Simulation summary

HSE06 hybrid DFT gives a Si dangling bond (backed by three Si) near the interface of SiO2 on Si(001) under 1.5% biaxial compression (depth in Si = 0.9 Å, relative to interface 2) (remark: one site in one model; this method failed its lab check) an E − Ev of Si for the vertical 0 → -1 transition of 1.04 eV, a reorganisation energy released in charge state -1 after vertical charge transition from 0 of 0.24 eV, an E − Ev of Si for the vertical -1 → 0 transition of 0.46 eV, a reorganisation energy released in charge state 0 after vertical charge transition from -1 of 0.34 eV and a total mass-weighted displacement, 0/-1 of 2.5 amu^½ Å.